Computed values

1. clean (0001) facet of Ru, reaction Ru(EtCp)2 → C14H17Ru* + H* (by C-H scission; Ru(EtCp)2 = bis(ethylcyclopentadienyl)ruthenium) at a full inhibitor layer of 1,3-diisopropylimidazol-2-ylidene (bound by IiPr → C9H15N2* + ½ H2; 1.9 per nm²), less one molecule per cell,, A = 1.57 nm² per cell: r2SCAN+rVV10 Bader partial charge on the reacting Ru atom in the transition-state structure 0.07 e, Bader partial charge on the reacting C atom in the transition-state structure -0.32 e, Bader partial charge on the reacting H atom in the transition-state structure -0.02 e
2. NH/TiN(111) (1 ML, adsorbed at the next-layer N sites), reaction N-H* + Ru(dmbd)(CO)3 → N-Ru(CO)3(dmbd·H)* (Ru(dmbd)(CO)3 = tricarbonyl(2,3-dimethylbutadiene)ruthenium), A = 0.93 nm² per cell: optB88-vdW//r2SCAN+rVV10 (remark: r2SCAN+rVV10 missed its lab check on barriers; a structure isn't fully relaxed; crowded by its periodic images; the path was followed in a higher electronic state) ΔE‡ (from the adsorbed state) 2.06 eV, TS energy relative to separated reactants 1.29 eV
3. amorphous HfO<sub>2</sub> with 6.7 OH/nm², reaction Hf(NEtMe)4 → HfC12H32N4(H)* (in which the surface's O-H bond parts, with what it took from the surface in brackets; Hf(NEtMe)4 = tetrakis(ethylmethylamido)hafnium) at a full inhibitor layer of bis(dimethylamino)dimethylsilane (bound by SiMe2(NMe2)2 + H* → SiC4H12N* + C2H7N; 1.7 per nm²), less one molecule per cell,, 1.19 nm² periodic slab, gas held at 10 Pa: transition-state theory on rev-vdW-DF2//r2SCAN+rVV10 (remark: not checked against measurements; a product has no bond to the surface, and might desorb; crowded by its periodic images; one patch of a glass that a learned potential made; the product can fall back, so it assumes a further step that takes 1 s; with estimated vibrations) log₁₀ of the net reaction rate per surface site (s⁻¹) at 150 °C, side reactions ignored -4.5, log₁₀ of the net reaction rate per surface site (s⁻¹) at 250 °C, side reactions ignored -7.1, log₁₀ of the net reaction rate per surface site (s⁻¹) at 350 °C, side reactions ignored -8.9
4. 0.50 ML O/W(110) in the (2×1) phase (3-fold hollow sites), RuO4 adsorbed, 1.13 nm² periodic slab, gas held at 10 Pa: transition-state theory on r2SCAN+rVV10 (remark: not checked against measurements; a bond of the adsorbed molecule is much longer than in the gas; includes a rearrangement of the surface) log10 of the fractional coverage of physisorbed or chemisorbed intact molecules in equilibrium with the gas at 250 °C, not counting reactions 0.0
5. methylated amorphous SiO2 (a model of SiOCH), with 2.8 Si-CH3 and 1.4 OH per nm², reaction O-H* + Ni(dmap)2 → O-Ni(dmap)* + Hdmap (Ni(dmap)2 = bis(1-dimethylamino-2-propoxo)nickel), 1.45 nm² cell: r2SCAN+rVV10 (remark: one patch of a glass that a learned potential made; the slab may have a lower form) Bader partial charge on the reacting H atom in the transition-state structure 0.64 e, Bader partial charge on the reacting Ni atom in the transition-state structure 1.15 e, Bader partial charge on the reacting N atom in the transition-state structure -1.05 e